Computed values

Task: estimate the PET-OMAD-S (machine-learned potential) result for InAlK₂Sb₂ (Cm) (SL with (m, n) = (1, 1)).
Answer: formation energy from the elements -0.3 eV atom⁻¹

Task: estimate the LDA result for AuIn (Pnma).
Answer: computed energy gap 0.0 eV
When AuIn (phase not stated) is measured, the band gap is 0 eV (a metal, no gap).